Simulation summary

We ran DFT-PBEsol on CrMoN3F3 (Cm, No. 8) and found that its formation energy is -0.99 eV atom⁻¹.